HfTa2AlC2 (space group P63/mmc) / r²SCAN / minimum tantalum–carbon bond distance d_min 2.17 Å / minimum hafnium–carbon bond distance d_min 2.30 Å / minimum tantalum–aluminum bond distance d_min 2.85 Å
Ag4In5 (space group C2/m) / r²SCAN / minimum silver–indium bond distance d_min 2.83 Å / shortest Ag–Ag bond length 2.86 Å
tetragonal Y2Ni3IrSi4 (space group P-4m2) / r²SCAN / minimum nickel–silicon bond distance d_min 2.30 Å / minimum iridium–silicon bond distance d_min 2.38 Å / minimum yttrium–nickel bond distance d_min 3.00 Å
orthorhombic PaS2Cl (space group Cmcm) / r2SCAN+rVV10 / minimum protactinium–sulfur bond distance d_min 2.71 Å / minimum protactinium–chlorine bond distance d_min 2.76 Å
orthorhombic LaMg5Rh6 (space group Cmmm) / r²SCAN / minimum magnesium–rhodium bond distance d_min 2.66 Å / minimum lanthanum–rhodium bond distance d_min 2.80 Å
monoclinic Sr2LaPaN4 (space group P2/m) / r²SCAN / minimum protactinium–nitrogen bond distance d_min 2.26 Å / minimum lanthanum–nitrogen bond distance d_min 2.57 Å / minimum strontium–nitrogen bond distance d_min 2.67 Å
trigonal NaCoAsCl6 (space group P312) / r2SCAN+U / minimum cobalt–chlorine bond distance d_min 2.46 Å / minimum arsenic–chlorine bond distance d_min 2.51 Å / minimum sodium–chlorine bond distance d_min 2.83 Å
tetragonal ScV3Ru4 (space group P4/mmm) / r²SCAN / minimum vanadium–ruthenium bond distance d_min 2.59 Å / minimum scandium–ruthenium bond distance d_min 2.67 Å
tetragonal YSc2Sb3 (space group I4/mmm) / r2SCAN+rVV10 / minimum scandium–antimony bond distance d_min 2.91 Å / minimum yttrium–antimony bond distance d_min 2.99 Å
C6H7NO2S (space group Pc) / r2SCAN+rVV10 / minimum hydrogen–nitrogen bond distance d_min 1.02 Å / minimum carbon–hydrogen bond distance d_min 1.08 Å / shortest C–C bond length 1.39 Å / minimum oxygen–sulfur bond distance d_min 1.44 Å
monoclinic CuIrTeO6 (space group C2/c) / r2SCAN+U / minimum tellurium–oxygen bond distance d_min 1.94 Å / minimum iridium–oxygen bond distance d_min 1.96 Å / minimum copper–oxygen bond distance d_min 2.02 Å
triclinic Li2PaSnCl8 (space group P-1) / r2SCAN+rVV10 / minimum lithium–chlorine bond distance d_min 2.33 Å / minimum protactinium–chlorine bond distance d_min 2.62 Å / minimum tin–chlorine bond distance d_min 2.76 Å
CuScF5 (space group C2/c) / r²SCAN / minimum copper–fluorine bond distance d_min 1.87 Å / minimum scandium–fluorine bond distance d_min 2.00 Å
La8Co2Rh3 (space group C2/m) / r²SCAN / minimum lanthanum–cobalt bond distance d_min 2.63 Å / minimum lanthanum–rhodium bond distance d_min 2.78 Å
hexagonal Hf4ZnC2S (space group P-6m2) / r²SCAN / minimum hafnium–carbon bond distance d_min 2.27 Å / minimum hafnium–sulfur bond distance d_min 2.64 Å / minimum hafnium–zinc bond distance d_min 2.96 Å
Cr2Ni9As (space group P-1) / r²SCAN / minimum chromium–nickel bond distance d_min 2.45 Å / shortest Ni–Ni bond length 2.45 Å / minimum nickel–arsenic bond distance d_min 2.47 Å